rocksalt yttrium antimonide, (001) slab, 6.1 Å film by DFT-PBEsol -> calculated electronic band gap 0.0 eV
CaCl2, (111) film, about 8 Å thick, with Br for the outermost Cl by HSE06@PBE -> calculated electronic band gap 6.2 eV
caesium hexafluorotitanate [P-3m1] by DFT (LDA) -> calculated electronic band gap 5.1 eV
MgCd4HgSeS5 [Cm] by AM05 -> calculated electronic band gap 1.2 eV
ordered Ba0.5Sr0.5Ga4 [C2/m] by DFT-r2SCAN -> calculated electronic band gap 0.0 eV
SnSiO4 [Cmmm], (010) surface, 9.7 Å film by PW91 -> calculated electronic band gap 1.2 eV
SnGeO4 [P21/c] by TPSS -> calculated electronic band gap 0.9 eV
β-diplatinum silicide by BLYP -> calculated electronic band gap 0.0 eV
ordered Hf0.5Zr0.5O2 [Pban] by TPSS -> calculated electronic band gap 4.4 eV
pyrochlore La2Ti2O7 [Fd-3m] by DFT-PBE -> calculated electronic band gap 2.9 eV; vs experiment: La2Ti2O7 (monoclinic perovskite, P21): band gap 3.8 eV
Pt2Ga3 [P-3m1], (0001) slab, 15.6 Å film by WC -> calculated electronic band gap 0.0 eV
BaSO3 [P21/m] by DFT-r2SCAN -> calculated electronic band gap 4.8 eV